Calculated properties

formula & case & theory & remark & net Rh deposition per ALD cycle at 200 °C [atoms/nm²] & net Rh deposition per ALD cycle at 300 °C [atoms/nm²] & net Rh deposition per ALD cycle at 400 °C [atoms/nm²] \\
\hline
thermal Rh ALD recipe on Rh(111) with a Rh(HFAC)(CO)₂ dose, then a dose of NH₃, then one of H₂ & doses: 10 Pa for 2 s then 100 Pa for 10 s then 100 Pa for 10 s, with 5 s purges, hfac: hexafluoroacetylacetonate & a mean-field microkinetic model on r2SCAN+rVV10//rev-vdW-DF2 (worse than guessing on published processes) & this model missed its lab check; the model has no sink for the precursor's carbon, so any that stays limits growth; the slab's lower magnetic state isn't used; self-limited growth & 1.5 & 3.9 & 3.6 \\